- Cu substituting for Co at the coincidence interface of Si-terminated CoSi2(111) with N-terminated wurtzite AlN(000-1), one solute per 1.10 nm² of interface, lattice-matched at 9:13 surface cells with a 13.9° twist, mismatch strain of 0.7% and 0.7% taken up by AlN: GGA-PBEsol (remark: the same calculation in r2SCAN missed its lab check; an idealized interface, with no sites tried inside the AlN; the conductor would break within itself first; includes a transfer of charge that parted faces wouldn't have) free-surface minus interface segregation energy per solute atom (Rice-Wang, negative = embrittling), with the solute on the AlN fracture surface 0.41 eV
- Ar at the symmetric Σ17 [001] tilt grain boundary with (530) boundary plane in bcc Mo, 0.87 nm² per solute atom: GGA-PBEsol (remark: only its sign in r2SCAN was checked against measurements) Rice-Wang change in cleavage work per impurity atom (negative when embrittling), impurity left in place on cleavage -4.67 eV
- Ag at the hcp Ru (21-31) twin grain boundary, 0.93 nm² per solute atom: RPBE (remark: only its sign in r2SCAN was checked against measurements) ΔW_sep per solute atom (Rice-Wang), solute at the most stable site of either fracture surface, negative for embrittlement -1.68 eV
- Si at a Σ3(110) twist GB in bcc W, 0.85 nm² per solute atom: GGA-PBEsol (remark: only its sign in r2SCAN was checked against measurements) ΔW_sep per solute atom (Rice-Wang), solute at the most stable site of either fracture surface, negative for embrittlement -1.28 eV
- RhAl (CsCl prototype), Σ3 (111)[1-10] symmetric tilt grain boundary, Ta on Rh site, 0.61 nm² per solute atom: GGA-PBEsol (remark: not checked against measurements; the fracture surfaces are metastable) ΔW_sep per solute atom (Rice-Wang), solute at the most stable site of either fracture surface, negative for embrittlement -0.67 eV
- Mn segregated to the coincidence interface between Ir(111) and Ti(0001), A = 1.02 nm² per solute, coincidence lattice of 16:13 surface meshes, azimuthal rotation 13.9°, Ti strained by 2.7% and 2.7%: r²SCAN (remark: this method missed its lab check; an idealized interface, with no sites tried inside the Ti; the interface's composition is only metastable; a lower structure may exist; the conductor would break within itself first) Rice-Wang change in work of separation per solute atom, solute on the Ti fracture surface (negative if embrittling) 1.43 eV, Δ(2γ_int), solute on the Ti fracture surface 0.22 J/m2
- Zr at the coincidence interface of Rh(111) with Si-terminated 3C-SiC(111), one solute atom per 0.75 nm², matched at 4:3 surface cells, rotated by 30°, SiC strained by 0.7% and 0.7%: GGA-PBEsol (remark: the same calculation in r2SCAN missed its lab check; an idealized interface, with no sites tried inside the SiC; the conductor would break within itself first; includes a transfer of charge that parted faces wouldn't have) free-surface minus interface segregation energy per solute atom (Rice-Wang, negative = embrittling), with the solute on the SiC fracture surface 2.17 eV
- Mo at the coincidence interface of Cu(111) with Ta-terminated WC-type TaN(0001), one solute atom per 0.66 nm², matched at 4:3 surface cells, rotated by 30°, TaN strained by -0.6% and -0.6%: GGA-PBEsol (remark: the same calculation in r2SCAN missed its lab check; an idealized interface, with no sites tried inside the TaN; the conductor would break within itself first) Rice-Wang change in work of separation per solute atom, solute on the Cu fracture surface (negative if embrittling) 1.05 eV
- Pd at the Σ9 (114)[1-10] symmetric tilt grain boundary in fcc Cu, one solute atom per 1.08 nm²: GGA-PBEsol (remark: only its sign in r2SCAN was checked against measurements) ΔW_sep per solute atom (Rice-Wang), solute at the most stable site of either fracture surface, negative for embrittlement 0.09 eV
- Ti-for-Ni substitution at the fluorite NiSi2 Σ3 (111)[1-10] STGB, 0.88 nm² per solute atom: GGA-PBEsol (remark: not checked against measurements; a lower, rearranged form isn't counted) ΔW_sep per solute atom (Rice-Wang), solute at the most stable site of either fracture surface, negative for embrittlement 1.04 eV
- substitution of Si by Mn at the coincidence interface formed by the Si-terminated (111) surface of CoSi2 and the N-terminated (0001) surface of WC-type TaN, one solute per 0.86 nm² of interface, lattice-matched at 7:12 surface cells with a 10.9° twist, mismatch strain of -2.2% and -2.2% taken up by TaN: RPBE (remark: the same calculation in r2SCAN missed its lab check; an idealized interface, with no sites tried inside the TaN; a lower structure may exist; the clean interface may be only metastable; the conductor would break within itself first; the fracture surfaces are metastable) free-surface minus interface segregation energy per solute atom (Rice-Wang, negative = embrittling), with the solute on the CoSi2 fracture surface -0.05 eV
- Co-doped Mo(110)/bilayer graphene coincidence interface, interfacial area of 1.12 nm² per solute, 16:22 surface-cell matching, rotated 6.2°, strains of -0.1% and -2.6% applied to the graphene: rev-vdW-DF2 (remark: the same calculation in r2SCAN missed its lab check; an idealized interface, with no sites tried inside the graphene) Rice-Wang change in work of separation per solute atom, solute on the Mo fracture surface (negative if embrittling) 0.10 eV
- Cu at the Ir(111)/TiN(001) coincidence interface, one solute per 1.02 nm² of interface, lattice-matched at 16:11 surface cells with a 4.3° twist, mismatch strain of 3.6% and 0.3% taken up by TiN: GGA-PBEsol (remark: the same calculation in r2SCAN missed its lab check; an idealized interface, with no sites tried inside the TiN) Rice-Wang change in work of separation per solute atom, solute on the Ir fracture surface (negative if embrittling) 0.01 eV
- Ni segregated to the coincidence interface between Mo(110) and Ti(0001), A = 1.05 nm² per solute, coincidence lattice of 15:14 surface meshes, azimuthal rotation 0.4°, Ti strained by 1.4% and -0.6%: RPBE (remark: the same calculation in r2SCAN missed its lab check; an idealized interface, with no sites tried inside the Ti; the partner has distorted; may depend strongly on the coverage; the host has moments that may be an artifact) Rice-Wang change in work of separation per solute atom, solute on the Ti fracture surface (negative if embrittling) 0.67 eV
- interstitial F at the Σ9 (221)[1-10] symmetric tilt grain boundary in fluorite CoSi2, 1.27 nm² per solute atom: r²SCAN (remark: not checked against measurements; the two sides sheared, so it depends on the coverage; the fracture surfaces are metastable) ΔW_sep per solute atom (Rice-Wang), solute at the most stable site of either fracture surface, negative for embrittlement -3.29 eV, Δ(2γ_int), solute at its most stable site on either fracture surface -0.41 J/m2, free-surface segregation energy from its most stable form, which pushes one Co off its site into an interstice, in bulk CoSi2 (negative if bound) (solute at its most stable site on either fracture surface) -3.67 eV
- zinc at the coincidence-lattice interface of rhodium (111) with the aluminum-terminated (0001) face of α-phase Al2O3, one solute per 0.75 nm² of interface, lattice-matched at 3:1 surface cells with a 30° twist, mismatch strain of -2.2% and -2.2% taken up by Al2O3: r²SCAN (remark: this method missed its lab check; an idealized interface, with no sites tried inside the Al2O3; the cell's two interfaces act on each other across the thin layer; the host has moments that may be an artifact) Rice-Wang change in work of separation per solute atom, solute on the Rh fracture surface (negative if embrittling) -0.24 eV, Δ(2γ_int), solute on the Rh fracture surface -0.05 J/m2
- Zr substituting for Hf at the (110) twin boundary in monoclinic HfO2, charge 0, one solute atom per 1.15 nm²: HSE (remark: not checked against measurements; the cut leaves faces that lie above the crystal's plain ones) ΔW_sep per solute atom (Rice-Wang), solute at the most stable site of either fracture surface, negative for embrittlement -0.13 eV
- Co substituting for Ni at the coincidence interface of NiAl(110) with Ta-terminated WC-type TaN(0001), one solute atom per 1.51 nm², matched at 13:20 surface cells, rotated by 16.1°, TaN strained by 1.5% and -0.6%: r²SCAN (remark: this method missed its lab check; an idealized interface, with no sites tried inside the TaN; the host has moments that may be an artifact; its electronic state is unsure; the conductor would break within itself first) free-surface minus interface segregation energy per solute atom (Rice-Wang, negative = embrittling), with the solute on the NiAl fracture surface 0.15 eV, solute effect on work of separation, ΔW_sep per unit area, solute on the NiAl cleavage surface 0.02 J/m2
- W at the coincidence interface of Cu(111) with two sheets of graphene, one solute atom per 0.66 nm², matched at 12:13 surface cells, rotated by 16.1°, graphene strained by -1.5% and -1.5%: rev-vdW-DF2 (remark: the same calculation in r2SCAN missed its lab check; an idealized interface, with no sites tried inside the graphene) Rice-Wang change in work of separation per solute atom, solute on the Cu fracture surface (negative if embrittling) 0.00 eV
- Zr solute atom at the [1-10]-axis Σ11 symmetric tilt CSL boundary on the (113) plane of fcc Rh, 0.84 nm² per solute atom: RPBE (remark: only its sign in r2SCAN was checked against measurements) Rice-Wang change in cleavage work per impurity atom (negative when embrittling), impurity left in place on cleavage 0.14 eV
- Nb segregated to the coincidence interface between Cu(111) and Ru(0001), A = 0.72 nm² per solute, coincidence lattice of 13:12 surface meshes, azimuthal rotation 16.1°, Ru strained by -2.7% and -2.7%: RPBE (remark: the same calculation in r2SCAN missed its lab check; an idealized interface, with no sites tried inside the Ru; the conductor would break within itself first) Rice-Wang change in work of separation per solute atom, solute on the Cu fracture surface (negative if embrittling) 0.99 eV
- fluorine interstitial at the coincident-site interface joining IrAl(110) to the Ta-terminated WC-type TaN(0001) face, one solute per 1.14 nm² of interface, lattice-matched at 9:16 surface cells with a 5.9° twist, mismatch strain of -0.4% and -4.2% taken up by TaN: RPBE (remark: the same calculation in r2SCAN missed its lab check; an idealized interface, with no sites tried inside the TaN; the conductor would break within itself first) free-surface minus interface segregation energy per solute atom (Rice-Wang, negative = embrittling), with the solute on the TaN fracture surface -4.00 eV
- Al impurity at a coherent Rh(111)–Ru(0001) interface, A = 0.75 nm² per solute, coincidence lattice of 1:1 surface meshes, azimuthal rotation 0°, Ru strained by -0.6% and -0.6%: RPBE (remark: the same calculation in r2SCAN missed its lab check; an idealized interface, with no sites tried inside the Ru; the conductor would break within itself first) Rice-Wang change in work of separation per solute atom, solute on the Rh fracture surface (negative if embrittling) -0.29 eV
- Cu-for-Si substitution at the CSL interface of tetragonal WSi2(110) and TiN(111) (Ti-terminated), one solute per 0.71 nm² of interface, lattice-matched at 4:9 surface cells with a 0.2° twist, mismatch strain of 1.2% and 0.4% taken up by TiN: r²SCAN (remark: this method missed its lab check; an idealized interface, with no sites tried inside the TiN; the conductor would break within itself first) free-surface minus interface segregation energy per solute atom (Rice-Wang, negative = embrittling), with the solute on the TiN fracture surface 0.63 eV, solute effect on work of separation, ΔW_sep per unit area, solute on the TiN cleavage surface 0.14 J/m2